DFT results

Formula	Symmetry	Theory	Remark	YAgAl–YCuAl mixing energy (P-62m endmembers as reference) [meV atom⁻¹]
Y-Cu-Ag-Al compound Y3Cu2AgAl3	P-6	vdW-DF3-opt1	doubtful: it includes the strain energy of another functional's geometry	-3.800